DFT results

NbSn2 (space group Fddd), r2SCAN structure, axes a < b < c
functional: PBEsol + Boltzmann transport with a constant mean free path
remark: the same calculation in r2SCAN missed its lab check; a component's sign depends on the scattering that is assumed
low-field Hall coefficient R0 for H ∥ a at T = 295 K: -2.29 ×10⁻¹⁰ m³/C
low-field ordinary Hall constant at 295 K for a field applied along the b direction (positive if hole-like): 2.74 ×10⁻¹⁰ m³/C
normal Hall coefficient at 295 K in a weak magnetic field parallel to c (negative for n-type conduction): 0.087 ×10⁻¹⁰ m³/C
low-field ordinary Hall constant at 295 K, averaged over field directions (positive if hole-like): 0.179 ×10⁻¹⁰ m³/C

LaNiPO (space group P4/nmm), after r2SCAN structural relaxation
functional: LAK + Boltzmann transport with a constant relaxation time
remark: the same calculation in r2SCAN missed its lab check on Hall coefficients for a constant mean free path; a component's sign depends on the scattering that is assumed; so anisotropic that a polycrystal's value can lie far from the mean; numerically unsure, as it hardly conducts in one direction
low-field Hall coefficient R0 for H ∥ a at T = 295 K: -4.33 ×10⁻¹⁰ m³/C
normal Hall coefficient at 295 K in a weak magnetic field parallel to c (negative for n-type conduction): -1.15 ×10⁻¹⁰ m³/C
low-field ordinary Hall constant at 295 K, averaged over field directions (positive if hole-like): -3.27 ×10⁻¹⁰ m³/C

Nb₃Al₂N (space group P4₁32), after r2SCAN structural relaxation
functional: r2SCAN + Boltzmann transport with a constant relaxation time
remark: this method missed its lab check on Hall coefficients for a constant mean free path
weak-field ordinary Hall coefficient at 295 K: 2.76 ×10⁻¹⁰ m³/C

PdAl₂ (space group Fm3̄m), after r2SCAN structural relaxation
functional: HSE06 + Boltzmann transport with a constant relaxation time
remark: the same calculation in r2SCAN missed its lab check on Hall coefficients for a constant mean free path
weak-field ordinary Hall coefficient at 295 K: 0.670 ×10⁻¹⁰ m³/C

LaRu₂Si₂ (space group I4/mmm), after r2SCAN structural relaxation
functional: PBEsol + Boltzmann transport with a constant mean free path
remark: the same calculation in r2SCAN missed its lab check; so anisotropic that a polycrystal's value can lie far from the mean
low-field Hall coefficient R0 for H ∥ a at T = 295 K: 2.13 ×10⁻¹⁰ m³/C
normal Hall coefficient at 295 K in a weak magnetic field parallel to c (negative for n-type conduction): 3.98 ×10⁻¹⁰ m³/C
low-field ordinary Hall constant at 295 K, averaged over field directions (positive if hole-like): 2.75 ×10⁻¹⁰ m³/C

LiMg2Ga (space group Fm-3m), r2SCAN structure
functional: r2SCAN + SOC + Boltzmann transport with a constant mean free path
remark: the same calculation in r2SCAN missed its lab check
weak-field ordinary Hall coefficient at 295 K: 1.08 ×10⁻¹⁰ m³/C

ThSi2-type barium digermanide, after r2SCAN structural relaxation
functional: PBEsol + Boltzmann transport with a constant mean free path
remark: the same calculation in r2SCAN missed its lab check
low-field Hall coefficient R0 for H ∥ a at T = 295 K: -2.18 ×10⁻¹⁰ m³/C
normal Hall coefficient at 295 K in a weak magnetic field parallel to c (negative for n-type conduction): 5.29 ×10⁻¹⁰ m³/C
low-field ordinary Hall constant at 295 K, averaged over field directions (positive if hole-like): 0.310 ×10⁻¹⁰ m³/C

Nb3In (space group Pm-3n), r2SCAN structure
functional: r2SCAN + SOC + Boltzmann transport with a constant relaxation time
remark: the same calculation in r2SCAN missed its lab check on Hall coefficients for a constant mean free path; the lattice has imaginary phonons at 295 K in one or more functionals; the mean Hall coefficient's sign depends on the scattering that is assumed
weak-field ordinary Hall coefficient at 295 K: 0.748 ×10⁻¹⁰ m³/C